DFT results

Ni2Zn (C2/m) | DFT (r2SCAN) | nickel 3d occupation number per atom 9.0 | nickel 3d band centre (filled states only, Fermi level at zero) -1.84 eV | zinc 3d occupation number per atom 10 | zinc 3d band centre (filled states only, Fermi level at zero) -7.46 eV
Y2Te4SO14 (P-1) | DFT (r2SCAN) | yttrium 4d occupation number per atom 1.1 | occupied Y 4d band center relative to the valence band maximum -3.13 eV | tellurium 5s occupation number per atom 1.4 | occupied Te 5s band center relative to the valence band maximum -7.85 eV | tellurium 5p occupation number per atom 1.9 | occupied Te 5p band center relative to the valence band maximum -4.04 eV
C13H9N3O4Se (#2) | r²SCAN+rVV10 | carbon 2p occupation number per atom 2.7 | occupied C 2p band center relative to the valence band maximum -4.72 eV | hydrogen 1s occupation number per atom 0.7 | occupied H 1s band center relative to the valence band maximum -5.71 eV | oxygen 2p occupation number per atom 4.5 | occupied O 2p band center relative to the valence band maximum -3.68 eV
Y3Si2O8Cl (#62) | DFT (r2SCAN) | chlorine 3p occupation number per atom 5.4 | occupied Cl 3p band center relative to the valence band maximum -2.30 eV
ZnMnTa2O8 (#5) | r²SCAN+U | oxygen 2p occupation number per atom 4.9 | occupied O 2p band center relative to the valence band maximum -2.69 eV
Sr5Al2Sn7 (C2/m) | DFT (r2SCAN) | aluminum 3p occupation number per atom 2.4 | aluminum 3p band centre (filled states only, Fermi level at zero) -3.40 eV | tin 5s occupation number per atom 1.5 | tin 5s band centre (filled states only, Fermi level at zero) -7.38 eV | tin 5p occupation number per atom 3.2 | tin 5p band centre (filled states only, Fermi level at zero) -2.44 eV
Ag2CrV2S6 (#12) | DFT (r2SCAN) | silver 4d occupation number per atom 9.8 | occupied Ag 4d band center relative to the valence band maximum -3.83 eV | chromium 3d occupation number per atom 4.8 | occupied Cr 3d band center relative to the valence band maximum -2.42 eV | vanadium 3d occupation number per atom 3.7 | occupied V 3d band center relative to the valence band maximum -2.36 eV
Pb4ZnTiNb2O12 (Pm) | DFT (r2SCAN) | lead 6s occupation number per atom 1.8 | occupied Pb 6s band center relative to the valence band maximum -6.41 eV | lead 6p occupation number per atom 0.9 | occupied Pb 6p band center relative to the valence band maximum -4.02 eV | zinc 3d occupation number per atom 9.9 | occupied Zn 3d band center relative to the valence band maximum -5.25 eV
LaPdBeN (P4/nmm) | DFT (r2SCAN) | lanthanum 5d occupation number per atom 1.5 | lanthanum 5d band centre (filled states only, Fermi level at zero) -3.28 eV | lanthanum 4f occupation number per atom 0.2 | lanthanum 4f band centre (filled states only, Fermi level at zero) -2.86 eV | palladium 4d occupation number per atom 9.2 | palladium 4d band centre (filled states only, Fermi level at zero) -3.65 eV
LaFe3Al9 (#12) | DFT (r2SCAN) | lanthanum 5d occupation number per atom 2.6 | lanthanum 5d band centre (filled states only, Fermi level at zero) -2.76 eV | lanthanum 4f occupation number per atom 0.2 | lanthanum 4f band centre (filled states only, Fermi level at zero) -1.56 eV | iron 3d occupation number per atom 6.9 | iron 3d band centre (filled states only, Fermi level at zero) -2.21 eV
Y8InAl2 (#71) | DFT (r2SCAN) | yttrium 4d occupation number per atom 2.0 | yttrium 4d band centre (filled states only, Fermi level at zero) -1.16 eV | indium 5s occupation number per atom 1.1 | indium 5s band centre (filled states only, Fermi level at zero) -5.66 eV | indium 5p occupation number per atom 2.6 | indium 5p band centre (filled states only, Fermi level at zero) -1.66 eV
Pd5Pt4Ge4 (I4/m) | DFT (r2SCAN) | germanium 4p occupation number per atom 2.7 | germanium 4p band centre (filled states only, Fermi level at zero) -4.74 eV
SrPd12Si6 (#166) | DFT (r2SCAN) | palladium 4d occupation number per atom 9.3 | palladium 4d band centre (filled states only, Fermi level at zero) -3.83 eV | silicon 3p occupation number per atom 2.8 | silicon 3p band centre (filled states only, Fermi level at zero) -4.43 eV
CsKPoO3 (#164) | DFT (r2SCAN) | cesium 5p occupation number per atom 5.9 | occupied Cs 5p band center relative to the valence band maximum -6.77 eV | potassium 3p occupation number per atom 6.0 | occupied K 3p band center relative to the valence band maximum -11.39 eV | polonium 6p occupation number per atom 2.1 | occupied Po 6p band center relative to the valence band maximum -3.01 eV
Cu2OCl2 (Fddd) | r²SCAN+U | copper 3d occupation number per atom 9.3 | occupied Cu 3d band center relative to the valence band maximum -3.56 eV | oxygen 2p occupation number per atom 5.1 | occupied O 2p band center relative to the valence band maximum -3.26 eV | chlorine 3p occupation number per atom 5.5 | occupied Cl 3p band center relative to the valence band maximum -2.47 eV
Co2Mn3S8 (#12) | DFT (r2SCAN) | cobalt 3d occupation number per atom 7.6 | occupied Co 3d band center relative to the valence band maximum -1.68 eV | manganese 3d occupation number per atom 5.3 | occupied Mn 3d band center relative to the valence band maximum -3.32 eV | sulfur 3p occupation number per atom 4.6 | occupied S 3p band center relative to the valence band maximum -3.33 eV